Computed values

atomic H adsorbed on Al-terminated θ-CuAl2(001) precovered with 13.7 H per nm² (slab cell with a surface area of 1.83 nm²) was studied in rev-vdW-DF2 (remark: the surface itself rearranges; may include a further rebuilding of the surface), where its d_min(H–Cu), adsorbate H to surface Cu equals 1.59 Å and its d_min(H–Al), adsorbate H to surface Al equals 1.91 Å.